Computed values

[HISS] CsHO(110) slab (Pnma), 9.2 Å thick film: calculated minimum direct band gap = 4.798 eV
[MACE-MPA-0+D3(BJ) (machine-learned potential)] HRhS2 (Pmn2_1): V/N = 15.8 Å3/atom
[HSE06] tetragonal spinel GeCu2O4, Ga_Ge center, 1 of 4 replaced: calculated largest eigenvalue gap in the neighborhood of the Fermi level = 2.712 eV
[r²SCAN+SOC] alpha-thorium tetrachloride(001) slab, 12.8 Å thick film: surface energy γ = 0.27 J m-2
[r²SCAN+D3(BJ)] iron rhodium selenide (FeRhSe2) (P-4m2), nanosheet, 3 ML: calculated band gap = 0.00 eV
[r²SCAN+rVV10] yttrium manganese selenide (Y2MnSe4) (Fd-3m): maximum spin magnetic moment on a single atom = 4.478 μB
[PBEsol] Y2TeSe (P4mm): density of states N(E) averaged over approximately E_F ± 0.4 eV = 0.510 states/eV per atom
[rVV10] MgTeMoO6 (P21212), sheet, 2 layers: E_vac − E_VBM = 8.11 eV
[r²SCAN+rVV10] tin sesquiselenide(001) slab (Pnma), 21.4 Å thick film: EA = 4.73 eV
[PBEsol] MoFe2Al intermetallic (Fm-3m) (remark: not the ground state): lattice parameter a = 5.781 Å, ρ = 8.065 g/cm³, average nearest-neighbor distance ⟨d_NN⟩ = 2.503 Å, shortest nearest-neighbor distance = 2.503 Å
[LDA] rubidium telluride (RbTe) (Pbam), Sr_Rb center, 1 of 16 replaced (remark: doubtful: it includes the strain energy of another functional's geometry): substitutional energy = -0.66 eV
[MS-B86bl] rock-salt GaTe (Fm-3m), Cd substituting for Ga, 1 in 16 (remark: doubtful: it includes the strain energy of another functional's geometry): substitutional energy = -0.08 eV